Task: estimate the rev-vdW-DF2 result for Ti(C2H5)CpCl2 adsorbed on Al-terminated Al3Ti(110) (remark: a bond is so stretched that an adsorbate may be little more than its pieces).
Answer: shortest Ti(adsorbate)–Ti(surface) bond length 2.66 Å, shortest Ti–Al bond length between adsorbate and surface 2.78 Å, shortest C–Al bond length between adsorbate and surface 2.16 Å, shortest Cl–Al bond length between adsorbate and surface 2.41 Å, r(Ti–C) within the adsorbate 2.42 Å and r(Ti–H) within the adsorbate 2.08 Å